DFT results

Ba2CaCu2ZnO6 (P4/mmm) was studied in PBEsol, where its formation energy from the elements equals -1.84 eV/atom.